Computed values

SiSe [Cmcm, no. 63] was studied in HSE06 with spin-orbit coupling, where its calculated band gap Eg equals 0.53 eV.
Within DFT-HSE06, MgSrCl4 [I41/a, no. 88] is found to have a calculated band gap Eg of 6.71 eV.
Within DFT-r2SCAN, Al12TaTb4 [Im-3m, no. 229] (remark: 4f moments left out) is found to have a net magnetic moment μ of 0.00 μ_B/atom.
Within DFT-PBEsol, the Bi2Ru8Hf3Sc3 (210) surface [Pm-3m, no. 221] is found to have a surface energy of 2.29 J/m^2.
Ni5Zn3Mg7O15 [P1, no. 1] was studied in DFT-HSE06, where its calculated band gap Eg equals 4.56 eV.
AcB2C [R-3m, no. 166] was studied in the RPA on the rivals' mixture (on r2SCAN's orbitals), where its energy above the mixture of competing phases (RPA) equals 71 meV/atom.
the GaSr10Ge5 (112) surface [I422, no. 97] was studied in DFT-r2SCAN (remark: on (112), C next to Sr, H to Ge and Sr), where its r²SCAN barrier height Eb for dissociative chemisorption of gaseous CH4 equals 0.83 eV, its r2SCAN E_act for CH4_ads dissociation equals 0.98 eV, its transition-state energy ETS for dissociative adsorption of CH4 (r²SCAN) equals 0.83 eV and its r2SCAN dissociative adsorption energy of CH4 (adjacent fragments) equals 0.04 eV.
Within DFT-r2SCAN, HfKON [P4/nmm, no. 129] is found to have a calculated band gap Eg of 2.38 eV.
Within r2SCAN+rVV10, a neutral vacant chlorine site (Va(Cl)) in Zr7Cs3BCl20 [R-3c, no. 167] (Cl-rich) is found to have an E_f of 3.81 eV.
A neutral Mg vacancy in LiMgPt2 [Fm-3m] (Mg-rich) was studied in DFT-r2SCAN, where its E_f equals 3.08 eV.
the TiHfC (10-12) surface [P63/mmc, no. 194] was studied in DFT-PBEsol, where its E_vac − EF equals 3.73 eV.
In2Ir2Tm3Ho5 [F-43m, no. 216] was studied in DFT-r2SCAN (remark: 4f moments left out), where its net magnetic moment μ equals 0.00 μ_B/atom.
Sb4Te3 [R-3m, no. 166] was studied in r2SCAN+D4, where its mass density equals 6.37 g/cm^3, its energy relative to competing phases equals 2 meV/atom and its total DOS at the Fermi energy equals 0.04 per eV per atom.
Within DFT-r2SCAN, the Sc2Zn2Bi2Ba3O5 (107) surface [I4/mmm, no. 139] is found to have a surface energy of 0.71 J/m^2.
4H(b)-TaSe2 was studied in r2SCAN+rVV10, where its enthalpy of formation equals -0.93 eV atom⁻¹.
NaRb2AsCl6 [Fm-3m, no. 225] was studied in r2SCAN+rVV10, where its compression modulus equals 26 GPa.
ZnGa5HfN7 [Cm] was studied in DFT-r2SCAN, where its compression modulus equals 178 GPa.
Within DFT-PBEsol, PbO2 [P-1, no. 2] is found to have a mass density of 8.53 g/cm^3, an energy relative to competing phases of 63 meV/atom and a total DOS at the Fermi energy of 0.06 per eV per atom. In experiments on PbO2 (P42/mnm), the density is 9.4 g/cm³ (298 K).
Within DFT-r2SCAN, Hf3Ca8GeO16 [P21/m, no. 11] is found to have an enthalpy of formation of -3.32 eV atom⁻¹.
Within DFT-r2SCAN, N2H8CsAgZn4F12 [Pm, no. 6] is found to have a cell volume per atom of 9.8 Å³ per atom.
Within DFT-r2SCAN, the TaTi3O3N (001) surface [Pmm2, no. 25] is found to have a surface energy of 1.95 J/m^2.
Within DFT-PBEsol, the (111) surface of TiVB3 [Cmcm] is found to have an E_vac − EF of 4.47 eV.
Pb2SbF7 [Fmm2, no. 42] was studied in DFT-r2SCAN, where its compression modulus equals 60 GPa.
Within r2SCAN+rVV10, the TiRaO3 (210) surface [Pm-3m, no. 221] is found to have a surface energy of 0.90 J/m^2.
SnSe2O8 [P-3, no. 147] was studied in r2SCAN+rVV10, where its net magnetic moment μ equals 0.00 μ_B/atom.
Within G0W0 from r2SCAN, H4Si2C2OF2 [Imm2, no. 44] is found to have a calculated smallest vertical QP gap minus fundamental QP gap (G₀W₀ without e–h interaction) of 0.00 eV.
The (110) surface of Cu5Nb4O12 [C2/m] was studied in DFT-r2SCAN, where its surface energy equals 0.62 J/m^2.
Within DFT-r2SCAN, Al3F11 [C2/m, no. 12] is found to have an enthalpy of formation of -3.33 eV atom⁻¹.
HfScAgSe4 [Pm, no. 6] was studied in DFT-HSE06, where its calculated minimum direct band gap equals 1.29 eV, its calculated band gap including spin-orbit coupling equals 1.20 eV, its mass density equals 5.84 g/cm^3 and its energy relative to competing phases equals 20 meV/atom.
K7Ba8Nb8S32H [P1, no. 1] was studied in HSEsol, where its enthalpy of formation equals -1.54 eV atom⁻¹.
Within DFT-PBEsol, the (21-30) facet of breithauptite (NiSb) [P63/mmc, no. 194] (no spin) is found to have an E_vac − EF of 4.48 eV.
Within DFT-r2SCAN, YLiF4 [Ia-3d, no. 230] is found to have a mass density of 3.78 g/cm^3, an energy relative to competing phases of 122 meV/atom and an E_coh per atom of 5.47 eV atom⁻¹. Experimentally, YLiF4 (scheelite, I41/a) has a density of 3.99 g/cm³.